With LDA, we obtain for MoVSe3Te in P3m1 a density of electronic states g(E) within roughly 0.4 eV on either side of the Fermi level of 0.418 states/eV per atom, a spin polarisation in the vicinity of the Fermi level of -14.28 % and a maximum local spin moment of 0.711 μ_B.

With r²SCAN, we obtain for intermetallic Ta3Mo in Fm-3m a density of electronic states g(E) within roughly 0.4 eV on either side of the Fermi level of 1.078 states/eV per atom.

With HSE, we obtain for the point defect Co_Zn⁰ in intermetallic Sc4CoZnGa2 in R-3m (32-atom cell) a density of electronic states g(E) within roughly 0.4 eV on either side of the Fermi level of 0.344 states/eV per atom, a spin polarisation in the vicinity of the Fermi level of -4.42 %, a M_tot per cell of 4.516 μ_B and a maximum local spin moment of 1.888 μ_B.

Calculations on the point defect S_Sn⁰ (site 2 of 4) in Sn4S3Se2Te3 in P3m1 (36-atom cell) with HSE06+D3(BJ) yield a density of electronic states g(E) within roughly 0.4 eV on either side of the Fermi level of 0.116 states/eV per atom.